formula  space group  system  theory  result
ordered Si₀.₅Ge₀.₁₂₅Sn₀.₃₇₅  Cm, no. 8  -  PET-MAD-S 1.6 (machine-learned potential)  lowest zone-centre optic mode frequency (negative when imaginary) 63.70 cm-1
epsilon-InSe  -  -  PBE+D3(BJ)  lowest zone-centre optic mode frequency (negative when imaginary) 14.90 cm-1
NbSiC₂  P3m1, no. 156  -  MACE-MPA-0 (machine-learned potential)  lowest zone-centre optic mode frequency (negative when imaginary) 27.02 cm-1
Ga2PAs  P3m1  -  GFN1-xTB (tight binding)  lowest zone-centre optic mode frequency (negative when imaginary) 44.87 cm-1
ordered RbAgSi₀.₅Ge₀.₅O₃  C2, no. 5  -  MACE-MPA-0+D3(BJ) (machine-learned potential)  lowest zone-centre optic mode frequency (negative when imaginary) 21.07 cm-1
Cu₄CoPtNi₂  P4/mmm, no. 123  -  MACE-MPA-0 (machine-learned potential)  lowest zone-centre optic mode frequency (negative when imaginary) 99.28 cm-1
YSc₂InN₄  I4/mmm, no. 139  +2.25% shear strain between [110] and [001]  PET-MAD-S 1.6+D3(BJ) (machine-learned potential)  lowest zone-centre optic mode frequency (negative when imaginary) 163.7 cm-1
YPd3Ge  P4mm  -  PBEsol  lowest zone-centre optic mode frequency (negative when imaginary) 61.98 cm-1
CdMgSSe  P3m1  -  PBE  lowest zone-centre optic mode frequency (negative when imaginary) 58.16 cm-1
NbTa  P4/mmm  -  PBE  lowest zone-centre optic mode frequency (negative when imaginary) 115.5 cm-1
Mo6GaP  Pm-3  -  PET-OMAD-S (machine-learned potential)  lowest zone-centre optic mode frequency (negative when imaginary) 139.4 cm-1
B1 ZrN  -  +3% biaxial strain in the (001) plane, other dimensions held  MACE-MPA-0 (machine-learned potential)  lowest zone-centre optic mode frequency (negative when imaginary) 351.2 cm-1
ordered Cd₀.₅Zn₀.₅Se  R3m, no. 160  -  vdW-DF-C09  lowest zone-centre optic mode frequency (negative when imaginary) 46.08 cm-1
t-Te  -  -1.6% uniaxial strain along [1-100]  SevenNet-l3i5 (machine-learned potential)  lowest zone-centre optic mode frequency (negative when imaginary) 55.81 cm-1
In₂GaAs₃  I-4m2, no. 119  +2.4% biaxial strain in the (001) plane  PBEsol  lowest zone-centre optic mode frequency (negative when imaginary) 49.79 cm-1
ScAlN2  P-6m2  +3% shear strain between [1-100] and [0001]  LDA  lowest zone-centre optic mode frequency (negative when imaginary) -54.35 cm-1; mean electronic dielectric constant ε_∞ 6.275